At the DFT-PBEsol level, a sheet of MgSn3O4 shows an electron band mass of 0.55 m0. According to AM05, BaSr2O3 [P-3m1] has an electron band mass of 0.53 m0. Experimentally, SiO2 (amorphous) has an electron mass of 0.5 m_e (film, tunnelling effective mass, thermally grown thin oxide, Fowler-Nordheim tunnelling). According to WC, SiO$_{2}$ [I$\bar{4}$m2, No. 119] (ε$_{biax}$ = -0.75% in the (100) plane) has an electron band mass of 0.93 m0. According to DFT-PBE, BiF3 [Pnma] (-1.5% biaxial strain in the (001) plane) (remark: doubtful) has an electron band mass of 1.34 m0. According to DFT-PBEsol, Ba$_{2}$GaTaN$_{4}$ [P4mm, No. 99] (remark: doubtful) has an electron band mass of 0.35 m0. According to DFT-PBE, Cd6ZnS7 [Cm] has an electron band mass of 0.13 m0. At the DFT (LDA) level, a sheet of In3GaSe3S (+1.5% biaxial strain in its plane) shows an electron band mass of 0.18 m0. At the DFT-PBEsol level, TiGeN$_{2}$O [Cm, No. 8] ([001]–[010] shear strain: +4.5%) (remark: doubtful) shows an electron band mass of 1.43 m0.